DFT results

[r²SCAN molecular dynamics] initially bare TiN(100), then modified (added Cl: 2.8 per nm²), recoil ejection of TiCl from the surface, kick along the outward normal to the group TiCl as a whole, which has 5 Ti-N bonds to the surface and whose Ti lies 2.31 Å below the highest atom, 0.71 nm² cell at 0 K, one trajectory after a recoil of 8.573 eV: kinetic energy of the TiCl along the normal (at 13.32 fs) = 7.55 eV, kinetic energy of the TiCl along the normal (at 24.46 fs) = 5.92 eV, kinetic energy of the TiCl along the normal (at 39.51 fs) = 3.82 eV, kinetic energy of the TiCl along the normal (at 59.11 fs) = 2.16 eV, kinetic energy of the TiCl along the normal (at 84.37 fs) = 1.26 eV, kinetic energy of the TiCl along the normal (at 118.05 fs) = 0.70 eV